{"compound": "LiZnSb", "space_group": "P63mc", "system": "+2.4% uniaxial strain along [010]", "method": "LDA", "calculated direct gap E_g,dir [eV]": 0.267}
{"compound": "ordered AuGaSe0.5Te1.5", "space_group": "#42", "system": "with the lattice vectors of In2Ga2SeTe3", "method": "PBEsol", "remark": "doubtful", "near-Fermi-level density of states (DOS, window half-width ≈ 0.2 eV) [states/eV per atom]": 0.102}